{"compound": "gas-phase dissociative ionization e⁻ + RuCpEt(CO)2 → RuEt(CO)2 + Cp⁺ + 2 e⁻", "method": "PBE0-D3(BJ)//ωB97X-D3(BJ)", "remark": "not checked against measurements", "reaction threshold energy from thermochemistry at 0 K [eV]": 11.89}
{"compound": "H_i in a-In-Ga-Zn-O (In:Ga:Zn = 1:1:2)", "system": "total charge -1, r(H–Zn) = 1.69 Å, r(H–In) = 1.90 Å, r(H···O) = 2.60 Å to the nearest O", "method": "r2SCAN", "remark": "a learned potential made the glass; this method's wavenumbers just missed their lab check", "highest harmonic wavenumber of H [cm^-1]": 1370, "Bader charge of H [e]": -0.42}
{"compound": "freestanding (011)-oriented ZrO₂ thin film 8 cation layers thick, cut from the ferroelectric orthorhombic Pca2_1 phase", "system": "polar axis: c, cell area: 38 Å², adsorbed H₂O: 4 per face, H⁺ moved from positive to negative face: 1", "method": "r²SCAN+rVV10", "remark": "not checked against measurements", "mean Bader charge of H2O bound to no cations (at the polarization's negative face) [e]": 0.00, "mean metal–H₂O distance for H₂O bonded to 1 metal atom at the negative polar face [Å]": 2.42, "mean atoms-in-molecules (AIM) charge of H₂O linked to 1 cation on the negatively poled face [e]": -0.01}
{"compound": "H-capped silicon (100)-(2×1) surface, one H on each atom of the dimers", "system": "SiH4 adsorbed, at a gas pressure of 10 Pa, in a 1.18 nm² simulation cell", "method": "transition-state theory on rev-vdW-DF2//r²SCAN+rVV10", "remark": "not checked against measurements", "common logarithm of the fraction of sites occupied by the intact molecule at equilibrium at 250 °C, disregarding reactions": -8.3}
{"compound": "Ti replacing Si at a (110) twin boundary in NiSi (MnP-type)", "system": "1.47 solute atoms/nm²", "method": "PBEsol", "remark": "not checked against measurements", "ΔE_seg, most stable site, referenced to the like site in bulk NiSi (negative for binding) [eV]": -0.93}
{"compound": "model native oxide of Cu: Cu₂O(100), bridging OH coverage 5.6 per nm²", "system": "reaction [C5H7O2]* + Ru(tmm)(CO)3 → [C5H7O2]Ru(tmm)(CO)2* + CO (Ru(tmm)(CO)3 = tricarbonyl(trimethylenemethane)ruthenium) at a full inhibitor layer of acetylacetone (enol) (bound by Hacac + OH* → C5H7O2* + H2O; 2.8 per nm²), less one molecule per cell,, simulation cell cross-section 1.43 nm²", "method": "rev-vdW-DF2//r²SCAN+rVV10", "remark": "not checked against measurements; the separated products may be too high", "E(separated products) − E(separated reactants) [eV]": 1.24}
{"compound": "Q³ α-cristobalite SiO₂(101) surface (4.9 SiOH nm⁻²)", "system": "band of the O-H stretch of weakly hydrogen-bonded OH bonded to Hf and Si (one mode per cell) at the reacting site after the step O-HfCl3* + N2H4 → O-HfCl2(NHNH2)* + HCl (earlier: HfCl4 binds at O-H and loses Cl as HCl), supercell cross-section 1.6 nm²", "method": "rev-vdW-DF2", "remark": "the product may have lower forms", "average bond length for the stretching mode [Å]": 0.984}
{"compound": "EtCOOH adsorbed on Ru(0001), with a quarter layer of O in hcp hollows (2×2)", "system": "associative (non-dissociative) adsorption at 0.99 nm⁻²", "method": "r²SCAN+rVV10", "q_ads (Bader, net) [e]": 0.04, "adsorption-induced work function change [eV]": -0.92}
{"compound": "10-cation-layer unsupported (112) slab of anatase TiO₂ (space group I41/amd)", "system": "pristine surface", "method": "one-shot HSE06 on r²SCAN+rVV10 orbitals and geometries", "remark": "not checked against measurements; these methods wrongly put other TiO2 phases below rutile", "relative energy with respect to the bulk rutile phase (P42/mnm) [meV per cation]": 65.6, "ΔE_bulk of the parent crystal vs. rutile (P42/mnm) [meV per cation]": -90.5}
{"compound": "3C-SiC", "system": "Sc at the C position (Sc_{C}), relaxed off-site Sc, interstitial–vacancy-like configuration, defect charge +1, excluding scattering by free electrons and holes", "method": "HSE06 (partly with r²SCAN force constants) + T-matrix and Boltzmann transport", "remark": "the same calculation in r2SCAN missed its lab check on dopants that give free carriers; the defect's scattering is probably a little low; may not be converged in the phonon mesh; from a small supercell, whose images affect the defect strongly", "κ_ph (T = 300 K, n_def = 1 × 10¹⁷ cm⁻³) [W/mK]": 538, "phonon thermal conductivity at 300 K and a defect density of 1 × 10¹⁸ cm⁻³ [W/mK]": 516, "lattice thermal conductivity (LTC) with 1 × 10^19 defects/cm^3 at T = 300 K [W/mK]": 394, "lattice thermal conductivity κ_L (300 K, 1e20 defects/cm³) [W/mK]": 200}
{"compound": "bare RuAl (110) substrate", "system": "Hf atom (bonded to 3 N and C, and to Ru and Al of the surface) of intact adsorbed HfCp(NMe2)3, surface coverage 1.00 nm⁻²", "method": "r²SCAN ΔSCF on r²SCAN+rVV10 geometries", "remark": "not checked against measurements; partly dissociated, with a bond stretched by over 18%; at best metastable, as a reacted form is lower; less sure for a transition metal in a compound", "core-level Hf 4f7/2 binding-energy shift (relative to Hf bonded to 3 N and 5 C in gaseous HfCp(NMe2)3, after adding the adsorbate-free surface's work function) [eV]": -0.78, "initial-state part of the Hf 4f7/2 shift (relative to Hf bonded to 3 N and 5 C in gaseous HfCp(NMe2)3, after adding the adsorbate-free surface's work function) [eV]": 1.38, "final-state (screening) part of the Hf 4f7/2 shift (relative to Hf bonded to 3 N and 5 C in gaseous HfCp(NMe2)3, after adding the adsorbate-free surface's work function) [eV]": -2.16}
{"compound": "AlN(10-10) with every surface Al capped by one NH₂ and every surface N by one H", "system": "reaction N-AlMe(OiPr)* + N → N-Al(OiPr)(CH2)* + NH (hydrogen abstraction by a radical; following N-H* + AlMe2(OiPr) → N-AlMe(OiPr)* + CH4; the grafted Al is bonded to one N and one NH2 of the surface), slab area 0.93 nm² per cell", "method": "r²SCAN+rVV10", "highest occupied level of the slab relative to the vacuum level before the reaction [eV]": -5.24, "lowest unoccupied energy level of the starting slab with respect to vacuum [eV]": -1.06, "change in the slab's outward dipole per supercell on going from the initial surface to the saddle point [e Å]": -0.18}
{"compound": "thermal ALD cycle Rh(CH₂CHCH₂)(CO)₂/purge/1,3-cyclohexadiene/purge for Rh growth on Rh(111)", "system": "doses: 10 Pa for 2 s then 100 Pa for 10 s, with 5 s purges, chd: 1,3-cyclohexadiene", "method": "a mean-field microkinetic model on rev-vdW-DF2 (worse than guessing on published processes)", "remark": "this model missed its lab check; the model has no sink for the precursor's carbon, so any that stays limits growth; by-products leave only because the model's crowding weakens their binding; self-limited growth", "net number of Rh atoms deposited per unit area per cycle at 100 °C [atoms/nm²]": 0.36}
{"compound": "wurtzite GaN alloyed with Y at 16.7% of the cation sites", "system": "biaxially strained (-1%) (0001) film, single Ga₄₀Y₈N₄₈ SQS, coherent polarization reversal through the layered hexagonal phase", "method": "HSE06 on r²SCAN+rVV10 geometries", "remark": "not checked against measurements", "energy barrier for polarization reversal [meV per formula unit]": 486.0}
{"compound": "gaseous RuHCl3⁻", "system": "doublet, anion of: trichlorohydridoruthenium", "method": "ωB97X-D3(BJ)", "remark": "a ground state's spin is unsure", "vibrational zero-point energy [eV]": 0.290, "harmonic frequency of the softest vibrational mode [cm^-1]": 75, "highest harmonic frequency ω_max [cm^-1]": 2254}
{"compound": "decomposition of adsorbed SiH₄ to adsorbed SiH₃ and adsorbed H on the silicon-terminated (10-11) face of hexagonal MoSi₂", "method": "harmonic transition-state theory on rev-vdW-DF2", "remark": "this method missed its lab check on barriers; the saddle is mainly another motion than the bond's breaking", "base-10 logarithm of the forward reaction rate constant in s⁻¹ at 200 °C": 8.9, "base-10 logarithm of the forward reaction rate constant in s⁻¹ at 300 °C": 9.3, "base-10 logarithm of the forward reaction rate constant in s⁻¹ at 400 °C": 9.7, "log10 of the reverse reaction rate per site in s⁻¹ at unit coverages and 300 °C": 2.6, "log₁₀ of the surface reaction probability per collision from the gas phase at 300 °C": -2.3}
{"compound": "HfZrO₄", "space_group": "Pc, monoclinic", "system": "H-Si pair (Hᵢ–Si_{Hf}), polar orthorhombic phase, Hf and Zr in alternate (001) planes, charge -1, C1 symmetry, local vibrational mode: the 3rd highest of 6, a bend or wag of H across its bond to Si", "method": "r2SCAN", "harmonic vibrational frequency shift on substituting ³⁰Si for the defect's ²⁸Si [cm^-1]": -2.3, "harmonic isotopic shift on replacing ¹⁶O with ¹⁸O at a site 1.64 Å from the defect's Si [cm^-1]": -15.0}
{"compound": "amorphous In-Zn oxide (In:Zn = 1:1)", "system": "O atom (bonded to 2 In and 2 Zn; 3.28 Å from the defect) at an O vacancy (charge +2; the missing O was bonded to 2 In and 2 Zn; nearest metals Zn at 2.3 Å, In at 2.5 Å, In at 2.7 Å, Zn at 3.1 Å and Zn at 3.2 Å)", "method": "r2SCAN", "remark": "such values missed their lab check; a learned potential made the glass", "C_Q(¹⁷O) [MHz]": 1.76, "quadrupole asymmetry parameter η": 0.77}
{"compound": "an isolated pair of neutral F and Al atoms", "system": "lowest electronic state found, positive if the Al end is positive", "method": "scalar-relativistic r²SCAN", "dipole moment function μ(R) at R = 1.4 Å [D]": 0.10}
{"compound": "clean (0001) surface of cobalt", "system": "C atom (bonded to O and Mo; one of 3 alike) of intact adsorbed Mo(CO)6, surface coverage 1.19 nm⁻²", "method": "PBEsol ΔSCF on r²SCAN+rVV10 geometries", "remark": "its lab check passed, but had no case like this; at best metastable, as a reacted form is lower", "C 1s core-level binding energy (CLBE, Fermi-level reference, aligned to one measured peak) [eV]": 285.87}
{"compound": "bare Cu(111)", "system": "ordered monolayer of the thiol C2H6S (R-SH → RS* + ½ H2, R = ethyl), 4.55 molecules per nm², 1 per cell", "method": "BEEF-vdW on rev-vdW-DF2 geometries", "remark": "not checked against measurements", "φ (uncoated substrate) [eV]": 4.98}
{"compound": "the gas-phase dissociation Hf(NMe2)(OH)2 → Hf(OH)2 + NMe2", "method": "r²SCAN-D4//ωB97X-D3(BJ)", "remark": "not checked against measurements", "dissociation energy at 0 K [eV]": 4.12}
{"compound": "the gas-phase dissociation AlMe(iPr)⁺ → Al(iPr)⁺ + CH3", "method": "ωB97M-V//ωB97X-D3(BJ)", "remark": "not checked against measurements", "0 K dissociation energy [eV]": 3.04}
{"compound": "cyclic CH(CH₂CH₃)CH₂CH₂CH₂CH₂ adsorbed on Si-terminated CoSi₂(111)", "method": "rev-vdW-DF2", "remark": "this method missed its lab check", "adsorption energy ΔE_ads (exothermic negative) [eV]": -0.54, "formation energy relative to CH₄(g) and H₂(g) [eV]": 4.09}
{"compound": "gas-phase reaction Ge(NH2)2 → Ge(NH2) + NH2", "method": "ωB97M-V//PBE0-D3(BJ)", "remark": "not checked against measurements", "BDE_298 [kJ mol⁻¹]": 354.2, "Gibbs free energy of reaction at 298 K and 1 bar [kJ mol⁻¹]": 309, "Gibbs free energy of reaction at 500 K and 1 bar [kJ mol⁻¹]": 278, "Gibbs free energy of reaction at 700 K and 1 bar [kJ mol⁻¹]": 249}
{"compound": "planar-constrained hexagonal h-AlN with 8.33% of the cations replaced by Sc", "system": "film constrained in plane to the (0001) net of the wurtzite phase, equibiaxial strain -2%, alloy modeled by one Al₄₄Sc₄N₄₈ SQS", "method": "LDA", "remark": "not checked against measurements", "relative energy with respect to the wurtzite film [meV per formula unit]": 516.7}
{"compound": "perovskite SrTiO3 with 1 Zn for Ti and 2 Ta for Ti in 4 formula units", "system": "lowest arrangement found, stress-free, space group P-1, pseudocubic axes a ≤ b ≤ c, single domain at 0 K and fixed strain", "method": "LDA", "remark": "the same calculation in r2SCAN+rVV10 missed its lab check; functionals disagree on whether it's polar; omits the quantum motion that keeps real SrTiO3 non-polar", "effective dielectric constant along the a axis over a ±1 MV/cm field range": 93.3, "P_ind along a at 1 MV/cm [μC/cm²]": 8.17, "stored energy density at 1 MV/cm along a [J/cm³]": 3.61}
{"compound": "process e⁻ + AuCl(C₂H₄) → Au(C₂H₄)⁻ + Cl (DEA, gas phase, product anion as loosely associated fragments)", "method": "ωB97M-V//ωB97X-D3(BJ)", "remark": "not checked against measurements; unsure, as CCSD(T) disagrees", "reaction threshold energy from thermochemistry at 0 K [eV]": 2.91}
{"compound": "NiCl⁻ → Cl⁻ + Ni (gas phase)", "method": "ωB97M-V//ωB97X-D3(BJ)", "remark": "not checked against measurements; the double hybrid and the other functionals disagree; a ground state's spin is unsure", "0 K dissociation energy [eV]": 1.76}
{"compound": "the Σ73 (981)[-111] symmetric tilt grain boundary in fcc Al", "method": "PBEsol", "remark": "not checked against measurements; a lower structure may exist; the work of separation may be too high; may not be converged; may depend on the cell's size", "separation work [J m⁻²]": 1.98}
{"compound": "monoclinic HfO2", "space_group": "P21/c", "system": "Se on O's site, on the O site with 4 Hf neighbours at a mean 2.20 Å, net spin 0 μB at charge +4 and 1 μB at charge +3, in a metastable form at charge +3", "method": "DD-r²SCAN", "remark": "it has rearranged away from the named sites; one charge is never the lowest (negative U); an unsure charge correction; such values missed their lab check", "luminescence band width at 0 K for capture of an electron by the defect with charge +4 [eV]": 0.59}
{"compound": "MgAl₂O₄ glass", "system": "reaction Al-O + H2O → Al-OH + H-O of one molecule with one Al-O bond, at one 1.91 Å bond picked as typical, with the attacked Al bonded to 6 O, and the leaving O to 3 Al and 1 Mg at angles of 91°, 95° and 166° to the bond, in the product", "method": "r²SCAN+rVV10", "remark": "a learned potential made the glass; other bonds change too", "net charge on the attacked Al by Bader partitioning [e]": 2.51, "partial charge (Bader) on the leaving O [e]": -1.45, "partial charge (Bader) on the molecule's O [e]": -1.51, "partial charge (Bader) on the transferred H [e]": 0.59}